DFT results

At the DFT-PBEsol level, Y4CuAg3Sn2 (space group Cm) (remark: doubtful: the cell and its end members may not have kept one structure) shows a ΔH_mix relative to Y2Cu2Sn (Cmmm) and Y2Ag2Sn (Cmmm) of 11.02 meV atom⁻¹.